Calculated properties

## Mo(110)/a-Al$_2$O$_3$/Mo(110) stack with 6.2 extra O atoms per nm², O atom (bonded to 3 Al at 1.76 to 2.01 Å; 3.5 Å from the defect's centre; 3.5 Å into the amorphous Al2O3 from the electrode's outer plane) at La on Al's site (2.4 Å into the amorphous Al2O3 from the electrode's outer plane) in a stack
r2SCAN ΔSCF results
remark: atoms' shifts narrowly missed their lab check; one small model of the interface; the stack has a lower, rebuilt form; the oxide's binding energies are probably too high
O 1s core-electron binding energy (CEBE) from the Fermi level, with one-line calibration to experiment: 531.89 eV

## (-111) face of monoclinic-phase ZrO$_2$ hydroxylated to 2.3 terminal and 2.3 bridging OH nm⁻² with 2.3 coadsorbed H$_2$O nm⁻², surface O atom (bonded to H and Zr, and to Hf of the adsorbate; 0.1 Å below the adsorbate-free surface's top heavy atom; one of 2 alike) beside the adsorbed product of the step O-H* + Hf(NEtMe)4 → O-Hf(NEtMe)3* + HNEtMe, surface concentration Γ = 0.75 nm⁻²
HSE06 ΔSCF on r2SCAN+rVV10 geometries results
remark: its lab check passed, but had no case like this; the product may have lower forms
E$_B$(O 1s) (adsorbate-free surface E$_{vac}$ = 0, calibrated to one experimental line): 536.11 eV
O 1s CLS relative to the substrate component: 1.61 eV

## beta-Ga$_2$O$_3$ (010) (clean surface), surface O atom (bonded to 2 Ga, and to Al of the adsorbate; level with the adsorbate-free surface's top heavy atom) beside reacted AlEt3 (split into C4H10Al (on Ga and O) and C2H5 (on Ga)), surface concentration Γ = 0.73 nm⁻²
r2SCAN ΔSCF on r2SCAN+rVV10 geometries results
remark: its lab check passed, but had no case like this; the surface is metastable, as it has a lower form; other products may be lower
E$_B$(O 1s) (adsorbate-free surface E$_{vac}$ = 0, calibrated to one experimental line): 536.80 eV
O 1s CLS relative to the substrate component: 0.46 eV
initial-state contribution to the substrate-referenced oxygen 1s binding-energy shift: 0.31 eV
final-state (screening) contribution to the O 1s binding energy shift from the substrate line: 0.15 eV

## Ge(100)-(2×1), with one OH and one H on each dimer, and every OH on the same side of the row, surface O atom (bonded to H and Ge, and to Al of the adsorbate; level with the adsorbate-free surface's top heavy atom) beside the adsorbed product of the step O-H* + AlCl3 → O-AlCl2* + HCl, coverage 0.78 per nm²
PBEsol ΔSCF on r2SCAN+rVV10 geometries results
remark: its lab check passed, but had no case like this; the product may have lower forms
E$_B$(O 1s) (adsorbate-free surface E$_{vac}$ = 0, calibrated to one experimental line): 537.55 eV

## α-cristobalite SiO2(101) with 4.9 single silanols per nm², surface O atom (bonded to Si, and to Mn of the adsorbate; accepting an H bond from O; 0.4 Å below the adsorbate-free surface's top heavy atom) beside the adsorbed product of the step O-H* + MnCp2 → O-Mn(C5H5)* + CpH, coverage 0.61 per nm²
r2SCAN ΔSCF on r2SCAN+rVV10 geometries results
remark: its lab check passed, but had no case like this; the product may have lower forms
E$_B$(O 1s) (adsorbate-free surface E$_{vac}$ = 0, calibrated to one experimental line): 536.21 eV
O 1s CLS relative to the substrate component: -1.77 eV
initial-state contribution to the substrate-referenced oxygen 1s binding-energy shift: -1.14 eV
final-state (screening) contribution to the O 1s binding energy shift from the substrate line: -0.63 eV

## hydroxylated wurtzite ZnO(0001) (5.6 bridging OH/nm²), surface O atom (bonded to H and Zn; accepting an H bond from O; 0.2 Å above the adsorbate-free surface's top heavy atom) beside the adsorbed product of the step O-H* + SnBr4 → O-SnBr3* + HBr, surface concentration Γ = 0.92 nm⁻²
HSE06 ΔSCF on r2SCAN+rVV10 geometries results
remark: its lab check passed, but had no case like this; the slab has an unscreened polarization field; the slab's own field lowers the top's lines by roughly 0.2 eV against the substrate's; the product may have lower forms
E$_B$(O 1s) (adsorbate-free surface E$_{vac}$ = 0, calibrated to one experimental line): 534.20 eV
O 1s CLS relative to the substrate component: 1.08 eV

## bare hexagonal La2O3(0001), surface O atom (bonded to 3 La, and to Si of the adsorbate; 0.5 Å above the adsorbate-free surface's top heavy atom) beside reacted Si2H6 (split into SiH3 (on O) and SiH3 (on La)), coverage 0.83 per nm²
PBEsol ΔSCF on r2SCAN+rVV10 geometries results
remark: its lab check passed, but had no case like this; other products may be lower; a little less sure, as it converged slowly
E$_B$(O 1s) (adsorbate-free surface E$_{vac}$ = 0, calibrated to one experimental line): 535.52 eV

## amorphous HfO$_2$ with 6.7 OH groups/nm², O atom (bonded to S, and to Hf of the surface) of intact adsorbed SOCl2, surface concentration Γ = 0.84 nm⁻²
PBEsol ΔSCF on r2SCAN+rVV10 geometries results
remark: its lab check passed, but had no case like this; one small patch, and a learned potential made the glass; at best metastable, as a reacted form is lower
E$_B$(O 1s) (adsorbate-free surface E$_{vac}$ = 0, calibrated to one experimental line): 537.42 eV
O 1s CLS relative to the substrate component: 2.91 eV

## amorphous Ta$_2$O$_5$ with 4.7 OH groups/nm², surface O atom (bonded to Ta, and to Zr of the adsorbate; accepting an H bond from O; 1.2 Å below the adsorbate-free surface's top heavy atom) beside the adsorbed product of the step O-H* + Zr(NMe2)4 → O-Zr(NMe2)3* + HNMe2, surface concentration Γ = 0.79 nm⁻²
HSE06 ΔSCF on r2SCAN+rVV10 geometries results
remark: its lab check passed, but had no case like this; one small patch, and a learned potential made the glass; the surface is metastable, as it has a lower form; the product may have lower forms
E$_B$(O 1s) (adsorbate-free surface E$_{vac}$ = 0, calibrated to one experimental line): 534.66 eV
O 1s CLS relative to the substrate component: -0.66 eV

## hydroxylated anatase TiO$_2$ (001) facet with 4.7 singly coordinated OH groups per nm², O atom (bonded to C and Si; accepting an H bond from O) of intact adsorbed Si(nPr)(OMe)3, surface concentration Γ = 0.78 nm⁻²
PBEsol ΔSCF on r2SCAN+rVV10 geometries results
remark: its lab check passed, but had no case like this; the real surface's full reconstruction is left out
E$_B$(O 1s) (adsorbate-free surface E$_{vac}$ = 0, calibrated to one experimental line): 537.68 eV
O 1s CLS relative to the substrate component: 1.99 eV

## amorphous SiO$_2$ layer between (001)-oriented TiN electrodes with an additional 1.7 oxygen atoms per square nanometre, O atom (bonded to 2 Si at 1.68 to 1.71 Å and 1 Ti at 2.54 Å; 2.3 Å from the defect's centre; 2.3 Å into the amorphous SiO2 from the electrode's outer plane) at an O vacancy (2.0 Å into the amorphous SiO2 from the electrode's outer plane) in a stack
r2SCAN ΔSCF results
remark: atoms' shifts narrowly missed their lab check; one small model of the interface; the oxide's binding energies are probably too high
O 1s core-electron binding energy (CEBE) from the Fermi level, with one-line calibration to experiment: 532.53 eV

## bare Al(111), O atom (bonded to C and Si; O-C 1.44 Å, O-Si 1.61 Å; one of 2 alike) of intact adsorbed Si(OEt)4, coverage 0.91 per nm²
RPBE ΔSCF on r2SCAN+rVV10 geometries results
remark: its lab check passed, but had no case like this; the hole is probably overscreened in this small cell
E$_B$(O 1s) (E$_F$ = 0, calibrated to one experimental line): 533.52 eV